When Ba3W2O9 (R-3c, no. 167) is calculated with HSE06, the calculated least direct gap is 5.06 eV.
When MgZn2Te3 (Cc, no. 9) is calculated with HSE06, the calculated least direct gap is 2.59 eV and the calculated band gap with spin-orbit coupling is 2.29 eV.
We ran r2SCAN on Pd5TlP (P4/mmm) and found that its energy of formation is -0.45 eV/atom.
We ran the study of doping limits (r2SCAN, against HSE06's band edges) on kesterite-type copper magnesium tin sulfide and found that its n-type doping limit below the conduction-band bottom is 0.57 eV, its p-type doping limit above the valence-band top is 0.31 eV and its lower doping limit is 0.31 eV.